A neutral W vacancy in Al2WO6 (P4_2/mnm) (W-rich) was studied in DFT (r2SCAN) (remark: ends as Al on W's site, 3.5 Å from a vacancy of Al), where its formation energy E_f equals 15.13 eV.

Within DFT (r2SCAN), a neutral Mo vacancy in orthorhombic aluminium molybdate (site 8d at 0.15 0.1 0.38, Mo-rich) is found to have a formation energy E_f of 12.51 eV.

Within DFT (r2SCAN), a neutral Zr vacancy in MgZrN2 (I4_1/amd) (Zr-rich) (remark: ends as Mg on Zr's site beside a vacancy of Mg) is found to have a formation energy E_f of 10.25 eV.

Within DFT (r2SCAN), a neutral Si vacancy in CaAl2SiO6 (Cc) (Si-rich) is found to have a formation energy E_f of 12.59 eV.